First-principles data

r²SCAN run on silicon carbide (P6₃mc), Cu on Si's site at the C core of the basal 90° Shockley partial, 4H polytype, Burgers vector 1/3⟨1-100⟩, line along ⟨11-20⟩, glide plane (0001), core structure: glide set, with the single-period reconstruction, one defect per 12.3 Å of line (remark: this method missed its lab check in Si) finished: binding energy to the dislocation (positive if they attract, Fermi level 0.51 eV above the valence band) = 1.48 eV, binding energy to the dislocation (positive if they attract, Fermi level 2.07 eV above the valence band) = 0.99 eV